An O atom (bonded to 2 Ga; to 3 Ga without the defect; 1.85 Å from the defect) at an O vacancy (charge +2; the missing O was bonded to 3 Ga; nearest metals Ga at 2.1 Å, Ga at 2.6 Å, Ga at 2.7 Å, Ga at 3.1 Å and Ga at 3.4 Å) in amorphous indium-gallium oxide (1:5 In:Ga) was studied in r2SCAN meta-GGA (remark: not checked against measurements; a learned potential made the glass; includes a lasting rearrangement of the glass; without the cell's charged background, about 0.2 eV higher per unit of positive charge; with the core hole its sign may differ), where its initial-state O 1s core-level shift (CLS) from the mean O binding energy in the defect-free film equals -0.69 eV and its O 1s binding energy shift in the initial-state approximation, relative to the same atom without the defect equals 0.01 eV.
Within rev-vdW-DF2 on r2SCAN+rVV10 geometries, one Ir atom adsorbed on suspended graphene with an SW(55-77) defect (remark: the same calculation in r2SCAN+rVV10 missed its lab check; the atom heals the defect; the highest hop lies on one face, not in the crossing) is found to have a saddle-point energy for permeation relative to the free atom of -0.75 eV and a transition-state energy of through-layer migration, adatom on the pristine layer as reference of 0.76 eV.
Co_i in ordered Sc0.125Al0.875N [Cm, No. 8] (ordered alloy) was studied in HSE06 hybrid DFT (remark: a lower state may be missing; less sure for a partly filled d or f shell; the host's gap may be too narrow; this method missed its lab check), where its (3+/2+) thermodynamic transition level above the valence band edge equals 0.95 eV, its (3+/2+) thermodynamic transition level below the conduction band edge equals 4.43 eV, its (2+/+) thermodynamic transition level above the valence band edge equals 1.95 eV, its (2+/+) thermodynamic transition level below the conduction band edge equals 3.43 eV, its (+/0) thermodynamic transition level above the valence band edge equals 3.86 eV and its (+/0) thermodynamic transition level below the conduction band edge equals 1.52 eV.
Within DFT (PBEsol), an ordered alloy with Ge on 1 of 16 Si sites in Si [Fd-3m] (neutral Si15Ge cell of symmetry F-43m, in shear on (111) along [11-2], other stresses relaxed) is found to have a true (Cauchy) shear stress when sheared by 21% of 6.21 GPa, a true (Cauchy) shear stress when sheared by 24.5% of 6.47 GPa, a true (Cauchy) shear stress when sheared by 28% of 6.56 GPa, a true (Cauchy) shear stress when sheared by 31.5% of 6.45 GPa and a true (Cauchy) shear stress when sheared by 35% of 6.28 GPa.
Within r2SCAN+rVV10, the reaction Ti* + 4 F* + CH4(g) → Ti vacancy + TiF3(CH3)(g) + HF(g) at a top Ti atom (originally bonded to 4 O and 2 F) on fluorinated anatase TiO2(101), with 10.3 F per nm² (1.16 nm² cell) (remark: this method missed its lab check on which materials etch) is found to have an overall ΔE per removed atom of 5.70 eV.
SiH4 adsorbate on 4H-SiC(0001) with a complete Si–H termination layer (non-dissociative adsorption, θ = 1.02 nm⁻²) was studied in RPA@PBEsol//r2SCAN+rVV10 (remark: not checked against measurements), where its adsorption energy (negative if bound) equals -0.09 eV.
the cleavage of the Ge-H bond in Ge(GeH3)3-H (Ge cluster model) by aqueous OH⁻ (3 additional explicit water molecules, 1 M etchant, direct pathway without adduct formation) was studied in PBE0-D3(BJ)/SMD//B3LYP-D4 (remark: this method missed its lab check), where its Gibbs energy change ΔG for forming the prereaction complex from the separated reactants at 25 °C equals 29.4 kJ/mol, its free energy at 25 °C of the bond-cleaved intermediate with a new group on the centre, relative to the isolated reactants equals 115.1 kJ/mol, its Gibbs free energy of the second transition state (H transfer) relative to the separated reactants at 25 °C equals 119.3 kJ/mol and its free energy of the product complex with respect to the isolated reactants at 25 °C equals 25.3 kJ/mol.
Within transition-state theory on rev-vdW-DF2//r2SCAN+rVV10, the reaction [C8H17O3P]H* + HfCp(NMe2)3 → [C8H17O3P]Hf(C5H5)(NMe2)2* + HNMe2 (HfCp(NMe2)3 = (cyclopentadienyl)tris(dimethylamido)hafnium) at a full inhibitor layer of octylphosphonic acid (bound by OctPO3H2 → PC8H18O3* + ½ H2; 5.4 per nm²), less one molecule per cell, on clean W(110) (supercell area 1.48 nm², p_gas = 10 Pa) (remark: not checked against measurements; from a constrained structure, not a true saddle; the final products' energy is unknown; the reference layer relaxed to a lower form; with estimated vibrations) is found to have a log10 of the site-normalised net rate (s⁻¹) at 150 °C, parallel reactions not considered of -91.3, a log10 of the site-normalised net rate (s⁻¹) at 250 °C, parallel reactions not considered of -75.2 and a log10 of the site-normalised net rate (s⁻¹) at 350 °C, parallel reactions not considered of -64.3.
A Ga atom (neighbours O at 1.85, 1.85 and 1.86 Å; H at 1.57 Å; nearest metal Ga at 3.06 Å; 1.57 Å from the defect) at an O vacancy holding one H (charge +1; as H on metal; the missing O was bonded to 4 Ga; nearest metals Ga at 1.8 Å, Ga at 2.1 Å, Ga at 2.2 Å, Ga at 2.3 Å and Ga at 3.4 Å) in amorphous Ga2O3 was studied in r2SCAN meta-GGA (remark: such values missed their lab check; a learned potential made the glass), where its ⁷¹Ga quadrupole coupling C_Q (eQV_zz/h) equals 16.5 MHz and its asymmetry parameter η of the electric field gradient tensor equals 0.76.
Within CCSD(T)//ωB97X-D3(BJ), the gas-phase DEA reaction SiHClI2 + e⁻ → SiClI2 + H⁻ (remark: not checked against measurements) is found to have a minimum energy thermochemically required for the reaction at 0 K of 2.94 eV.
A free-standing 1.77 nm thick (001) film of NbAs [I41md] (12 atomic layers, unlike faces with the top one Nb-terminated, with 8.3 H atoms/nm² adsorbed in an ordered layer on the top face) was studied in RPBE on rescaled r2SCAN geometries (remark: this method missed its lab check on elements' work functions), where its electron work function W, mean of the top and bottom sides equals 4.99 eV.
gaseous In2(dmae)2(Me)4 (from the crystal with space group Pccn, 4 formula units per primitive cell) was studied in rev-vdW-DF2, where its dipole moment μ equals 0.84 D, its average In–O bond length equals 2.228 Å, its average In–C bond length equals 2.176 Å and its average In–N bond length equals 2.609 Å.
pyrrole adsorbed on amorphous Si2N2O with 1.7 NH2, 3.4 OH and 3.4 NH per nm² (non-dissociative adsorption, θ = 0.85 nm⁻²) was studied in rev-vdW-DF2//r2SCAN+rVV10 (remark: not checked against measurements; one small patch, and a learned potential made the glass; the surface is metastable, as it has a lower form), where its adsorption energy (negative if bound) equals -0.65 eV.
the gas-phase oxidative addition Rh(MeCp) + Si2H6 → Rh(MeCp)(SiH3)2 was studied in PBE0-D3(BJ)//ωB97X-D3(BJ) (remark: the same calculation in ωB97M-V missed its lab check on activation energies), where its TS enthalpy at 298 K vs. separated reactants (triplet path, step 2 of 2) equals -153.5 kJ/mol.
Within r2SCAN+rVV10, the reaction CHO2* + H* → H2 + CO2* at a full inhibitor layer of HCOOH (bound by HCOOH + OH* → CHO2* + H2O; 4.5 per nm²) on a-Al2O3 slab with 7.2 surface OH per nm² (cell footprint 1.11 nm²) (remark: this method missed its lab check on layers' densities and losses; a product that is written as adsorbed lies loose; one patch of a glass that a learned potential made; other bonds change too; the gaseous product is hardly bound there; the initial surface has a lower form; the slab has a lower form) is found to have a reaction energy before product desorption of 1.07 eV.
a freestanding MoS2 monolayer with adsorbed SiBr4 (non-dissociative adsorption, θ = 0.72 nm⁻²) was studied in ωB97M-V//r2SCAN+rVV10 (remark: not checked against measurements), where its adsorption energy (negative if bound) equals -0.57 eV.
interstitial H in a stack of orthorhombic Hf0.5Zr0.5O2 between TiN(111) electrodes (1.8 Å from the outermost atomic plane of the electrode at interface 1, 6.3×10¹³ cm⁻²) was studied in DFT (PBEsol) (remark: one site in one model; not checked against measurements), where its E_f(E_F,electrode) relative to molecular H2 equals -0.94 eV.
the reaction Al(Me-amd)(CH3)* → Al(Me-amd)* + CH3* on Ru(10-11) (Me-amd: N,N'-dimethylacetamidinate) was studied in r2SCAN+rVV10//rev-vdW-DF2 (remark: this method puts whole depositions too far uphill), where its ΔE_rxn (species adsorbed separately) equals -0.45 eV.
gaseous SiCl(OMe)3⁻ (doublet, anion of: chlorotrimethoxysilane) was studied in ωB97X-D3(BJ) (remark: the ion is at best metastable), where its Si–Cl distance equals 2.497 Å, its shortest Si–O bond length (central atom to ligand) equals 1.675 Å, its longest center-to-ligand Si–O distance equals 1.707 Å, its smallest Cl–Si–O bond angle equals 94 deg, its largest chlorine–silicon–oxygen bond angle equals 156 deg and its smallest O–Si–O bond angle equals 98 deg.
Within HSE06-D3(BJ)//r2SCAN+rVV10, the etch step (*CH2)SiF2(CH3) + HF(g) → *CH3 + SiF3(CH3)(g) (HF breaking the last Si-C back bond) on (101) surface of α-cristobalite SiO2 with a single-silanol density of 4.9 nm⁻² (computational cell spanning 1.63 nm² in the surface plane) is found to have a computed HOMO–LUMO gap of the thin slab before the step, including surface states of 7.41 eV, a highest occupied level of the slab relative to the vacuum level before reaction of -8.80 eV, an E_LUMO − E_vac of the slab before reaction of -1.39 eV, a computed gap between the highest occupied and lowest unoccupied levels of the thin slab at the TS, including surface states of 7.76 eV, a computed electronic band gap of the thin slab model at the end of the step, including surface states, with any evolved gas removed of 7.57 eV and a slab HOMO energy vs. vacuum after reaction, with any gas-phase product removed of -8.84 eV.
the reaction Ni(CH3CH(CH3)NC(CH3)NC(CH3)CH3)(iPr-amd)* → Ni(iPr-amd)* + CH3CH(CH3)NC(CH3)NC(CH3)CH3* on Al/Ni-terminated NiAl(110) (iPr-amd: N,N'-diisopropylacetamidinate) was studied in harmonic transition-state theory on optB88-vdW//rev-vdW-DF2 (remark: the same calculation in rev-vdW-DF2 missed its lab check on barriers), where its log10 of the forward rate constant in s⁻¹ at 200 °C equals 5.4, its log10 of the forward rate constant in s⁻¹ at 300 °C equals 7.0, its log10 of the forward rate constant in s⁻¹ at 400 °C equals 8.1 and its 300 °C reverse rate constant per site at unit coverages, log10(k/s⁻¹) equals 3.7.
one Hf atom on free-standing pristine hexagonal bilayer SiO2 was studied in r2SCAN+rVV10 (remark: this method missed its lab check; a lower state that displaces an atom of the sheet isn't counted), where its binding energy at the global-minimum site with respect to the free atom, positive if bound equals 1.92 eV and its energy change on moving one Hf atom from the bulk to its most stable site equals 4.77 eV.
Within rev-vdW-DF2, the reaction Al(N(CH3)2)2(CH3)* → Al(N(CH3)2)2* + CH3* on Al-terminated Al3Ta(110) (remark: this method missed its lab check) is found to have a barrier height from the adsorbed reactant to the transition state of 1.11 eV and an apparent activation energy relative to the gas-phase reactant of -1.76 eV.
a vanadium film strained to the in-plane lattice constant of bare MgO(100) was studied in DFT (PBEsol) (remark: the same calculation in r2SCAN+rVV10 missed its lab check on wetting; the program warned about an electronic state), where its first-layer binding energy per atom with respect to isolated gas-phase atoms (positive if bound) equals 3.48 eV.